DFT (LDA) gives BaSrTi2O6 (Fm-3m) (remark: without LO-TO splitting) a highest zone-center phonon of 805 cm-1.